Simulation summary

When the reaction O-SiH2(SiH3)* + O3 → O-SiH(SiH3)(OOOH)* (oxidant's insertion; following O-H* + Si3H8 → O-SiH2(SiH3)* + SiH4; the grafted Si is bonded to one O of the surface) on α-cristobalite SiO$_2$(101) terminated by 4.9 non-geminal single silanol groups per nm² (in-plane supercell area 1.63 nm²) is calculated with r²SCAN+rVV10, the length of the new Si-O bond in the product is 1.68 Å and the length of the new H-O bond in the product is 0.98 Å.
We ran DD-r²SCAN on C on N's site in Si2N2O [Cmc21] (net spin 0 μB at charge +1 and 1 μB at charge 0) (remark: such values missed their lab check) and found that its emission width at 0 K (electron capture at charge +1) is 0.64 eV.
When the ligand transfer F* + Hacac → acac* + HF, which hands acac to a top Ba atom (originally bonded to 7 F) on (111) BaF$_2$ (1.48 nm² slab cell) is calculated with HSE06-D3(BJ)//r²SCAN+rVV10 (remark: not checked against measurements), the adsorption energy before reaction (negative if bound) is -0.91 eV, the reaction energy (from the separated reactants to the separated products) is 0.19 eV, the reaction energy (from the separated reactants to the adsorbed products, before desorption) is -0.57 eV and the desorption energy of the gaseous product is 0.76 eV.
We ran a mean-field microkinetic model on optB88-vdW//rev-vdW-DF2 (worse than guessing on published processes) on thermal ALD of CoSi on Co/Si-terminated CoSi(100) from Co(iPr-amd)2, then SiHCl3, then H2 (doses: 10 Pa for 2 s then 100 Pa for 10 s then 100 Pa for 10 s, with 5 s purges, iPr-amd: N,N'-diisopropylacetamidinate) (remark: this model missed its lab check; growth from the precursor alone may be false; the precursor already loosens a ligand as it lands; the model has no sink for the precursor's carbon, so any that stays limits growth; some by-products' volatility is assumed; unlimited, CVD-like growth from an endless supply of gas, off the film's composition, with solid C favoured) and found that its net Co growth per cycle (400 °C) is 31 atoms/nm² and its net Si growth per cycle (400 °C) is 0.00 atoms/nm².
When the reaction Al(N(CH3)2)(CH3)2* → Al(N(CH3)2)(CH3)* + CH3* on Al-terminated D023-ZrAl3(110) is calculated with r²SCAN+rVV10//rev-vdW-DF2 (remark: this method puts whole depositions too far uphill), the reaction energy (each species adsorbed separately) is 0.02 eV.
When the reaction Ru(CH2CHCHCH2)(PhEt)* → Ru(PhEt)* + CH2CHCHCH2* on Ru(0001) precovered with 3.8 NH per nm² (1.59 nm² cell, PhEt: ethylbenzene) is calculated with RPBE//rev-vdW-DF2 (remark: the barrier may be far too high, as the path may not begin at the reactant's lowest pose; DFT didn't follow the whole path), the energy of the transition state relative to the gas-phase reactant is 1.53 eV and the energy of the transition state less that on the clean surface, both relative to the gas is 1.07 eV.
We ran r2SCAN on an O atom (bonded to 3 In and 1 Zn; 2.67 Å from the defect) at an O vacancy (charge +2; the missing O was bonded to 4 In; nearest metals In at 2.2 Å, In at 2.5 Å, In at 2.5 Å, In at 2.6 Å and In at 3.1 Å) in amorphous In-Ga-Zn oxide (In:Ga:Zn = 4:1:1) (remark: not checked against measurements; a learned potential made the glass; without the cell's charged background, about 0.2 eV higher per unit of positive charge; with the core hole its sign may differ) and found that its initial-state O 1s binding-energy shift (relative to its element's mean in the defect-free film) is 0.28 eV and its initial-state O 1s binding-energy shift (relative to the same atom without the defect) is 0.38 eV.
When vacancy-mediated migration of La in tetragonal Ti$_2$N [P4$_2$/mnm, no. 136] (substitutional on the Ti site, paired with V_Ti) is calculated with optB86b-vdW on r²SCAN geometries (remark: the same calculation in r2SCAN missed its lab check), the activation energy of diffusion at a fixed vacancy concentration is 1.55 eV.
We ran r²SCAN ΔSCF on r²SCAN+rVV10 geometries on a C atom (in C6H18N3Ti; bonded to 3 H and N; one of 6 alike) of the adsorbed product of the step O-H* + Ti(NMe2)4 → O-Ti(NMe2)3* + HNMe2 on AlN(10$\bar{1}$0) with one OH on each surface Al atom and one H on each surface N atom (at a coverage of 1.08/nm²) (remark: its lab check passed, but had no case like this; the surface is metastable, as it has a lower form; the product may have lower forms) and found that its core-level C 1s binding energy (from the vacuum level of the adsorbate-free surface, calibrated to one measured line) is 290.66 eV.
We ran r²SCAN+rVV10 on polar o-phase HfO$_2$ (Pca21, No. 29) with anion-site fractions of 3.12% N and 3.12% F (stress-free Hf$_{32}$O$_{60}$N$_2$F$_2$ supercell, lowest-barrier unconstrained polarization reversal pathway found in 32 f.u.) and found that its volume per cation site (at the transition state) is 33.07 Å³ and its calculated band gap (at the transition state) is 4.49 eV.
When the reaction O-Zr(NEt2)3* + H2O → O-Zr(NEt2)2(OH)* + HNEt2 (co-reactant's ligand exchange; following O-H* + Zr(NEt2)4 → O-Zr(NEt2)3* + HNEt2; the grafted Zr is bonded to two O of the surface) on hydroxylated monoclinic ZrO2(-111), with 4.5 bridging OH per nm² (1.33 nm² cell) is calculated with r²SCAN+rVV10 (remark: this method missed its lab check on barriers; the barrier may be largely the molecule's release from another site), the activation barrier (from the adsorbed state) is 1.30 eV and the transition-state energy (relative to the separated reactants) is 0.01 eV.
When WCl$_6$(ads) on bare monoclinic-phase HfO$_2$($\bar{1}$11) (intact molecule, surface coverage 0.76 nm^-2) is calculated with r²SCAN+rVV10 (remark: at best metastable, as a reacted form is lower in r2SCAN+rVV10; a bond of the surface opens), the net Bader charge on the adsorbate is -0.33 e and the vacuum level shift on adsorption is 0.47 eV.